Simulation summary

DFT-PBEsol gives KFeCl3 in Pnma a net magnetic moment of 0.80 μB per atom. rev-vdW-DF2 gives Hf1 S6 Zr2 in P-3m1, #164 (+2.25% [1-100]/[11-20] shear strain) a hole mass (harmonic mean over directions) of 0.694 m_e, an energy relative to the unstrained cell of 1.985 meV/atom and a shear stress of 1.260 GPa. TPSS predicts that ordered Zr0.5Ti0.5O2 in P-4m2, #115 (P = 20 GPa) has a volume of 9.7 Å³ per atom. DFT-PBEsol gives Ba2 O1 S1 in R-3m, #166 (-1% equibiaxial strain in (0001)) an energy relative to the unstrained cell of 1.687 meV/atom and a mean in-plane stress, positive in tension of -0.979 GPa. vdW-DF-cx predicts that ordered Rb2Zn0.5Hg0.5Cl4 in Pm, #6 has a volume of 31.2 Å³ per atom. rSCAN predicts that t-tellurium (remark: doubtful: the gap is so narrow that the bands may be crossed or inverted) has a calculated band gap of 0.12 eV. When it is measured, the band gap is 0.32 eV (298 K). DFT-PBEsol predicts that B2 Fe1 Ni1 in P21/m, #11 (+1.5% strain along [100], no Poisson relaxation) (remark: doubtful: the average over energy may be far from the value at the Fermi level itself, and can even change the other way) has a density of states within about 0.2 eV of the Fermi level of 0.402 states/eV per atom. DFT-PBEsol gives Ca6 O8 Zr1 in Fm-3m, #225 a volume of 14.3 Å³ per atom.